First-principles data

DFT-PBE gives Ag₂CoSnO₄ (silver cobalt tin oxide) (space group #12) (ferromagnetic configuration) a net spin moment of 0.38 Bohr magnetons per atom.
DFT-PBE predicts that GaCrP (space group P-62m) (+0.8% uniaxial strain along [1-100]) has a net spin moment of 0.25 Bohr magnetons per atom.
DFT-PBEsol predicts that TiCoCuNi (space group P4mm) has a net spin moment of 0.05 Bohr magnetons per atom.
DFT-PBE gives antiperovskite Fe₃GaN (space group #221) (ferromagnetic configuration) a net spin moment of 1.06 Bohr magnetons per atom.